DFT results

A neutral vacancy on the palladium sublattice (6-fold site) in Pd3ZnO6 in No. 65 (40-atom cell, from the pure elements) was studied in PBEsol, where its formation energy equals 5.3 eV. Within r²SCAN, a neutral aluminum antisite on the zinc site in BaZn2Al in No. 166 (32-atom cell, from the pure elements) is found to have a formation energy of 0.1 eV. A neutral Zr vacancy in Zr2MoB6 in P6/mmm (27-atom cell, from the pure elements) was studied in SCAN+rVV10 (remark: doubtful: it includes the strain energy of another functional's geometry), where its formation energy equals 3.7 eV. A neutral vacancy on the hafnium sublattice in Hf2ZrPd9 in No. 123 (24-atom cell, from the pure elements) was studied in r²SCAN, where its formation energy equals 3.7 eV.